DFT results

r2SCAN predicts that an extra Pd atom in amorphous Ni55W45 (relaxed from the largest voids, mean over sites) (remark: a learned potential made the glass) has a Bader charge of Pd at rest of -0.60 e, a V_Bader(Pd) at the energy minimum of 15.6 Å³, an atomic magnetic moment of Pd at a local energy minimum of 0 μB and a d_NN of Pd at its relaxed site of 2.52 angstrom.

r2SCAN gives amorphous Ru₅₀Zr₅₀ with one Ru atom replaced by Pd (mean over sites) (remark: a learned potential made the glass) a Bader charge of Pd of -1.34 e, a volume of the Bader basin of Pd of 21.5 Å³, an atomic magnetic moment of Pd of 0 μB and a shortest Pd–X distance (X = any atom) of 2.72 angstrom.

r2SCAN on r2SCAN+rVV10 geometries gives a surface Pd atom (bonded to 9 Pd, and to I of the adsorbate; level with the adsorbate-free surface's top heavy atom; one of 6 alike) beside reacted SiH2I2 (split into SiH (on Pd), H (on Pd) and 2 × I (on Pd)) on Pd(111) (clean surface) (coverage 0.95 per nm²) (remark: other products may be lower) a Bader atomic charge q(Pd) in the electronic ground state of 0.00 e, a Pd Bader charge (core-hole state, incl. hole charge) of 0.19 e and a range of initial-state Pd 3d5/2 core-level shifts among like atoms (max − min) of 0.16 eV.

r2SCAN gives vacancy-mediated migration of palladium in IrAl (Pm3̄m, #221) (on Ir's site, paired with a vacancy of Ir) a Bader charge of Pd in the lowest-energy configuration of -1.41 e, a Pd magnetic moment in the lowest-energy configuration of 0 μB, a relaxation volume Ω_rel of the lowest-energy state of -3.8 Å³, a shortest Pd-Al distance in the lowest-energy state of 2.59 angstrom and a shortest Pd-Ir distance in the lowest-energy state of 3.00 angstrom.